Sr2VO4 (strontium vanadium oxide) in Fd-3m by HSE06 (remark: the magnetic order is undecided) => largest atomic moment 0.75 μB, magnetisation 0.00 T